Simulation summary

GeC in Cm by DFT (PBE) => shortest distance from Ge to another atom 1.965 Å